SSn, two-dimensional structure
functional: DFT (r2SCAN)
ionization potential: 4.98 eV

Pb4Se4SnTe(0 1 0) slab (Cm), slab thickness = 6.5 Å
functional: hybrid DFT (HSE06)
ionization potential: 4.75 eV

Cu6SnO8 (Fm-3m), neutral Cu interstitial, 30-atom cell, from the pure elements
functional: r2SCAN+SOC
remark: doubtful: it includes the strain energy of another functional's geometry
formation energy: 2.03 eV

Al2IrO6 (P42/mnm), neutral vacant O site (site 2 of 2), pure-element reservoirs, 36-atom supercell
functional: SCAN
remark: doubtful: it includes the strain energy of another functional's geometry
formation energy: 2.59 eV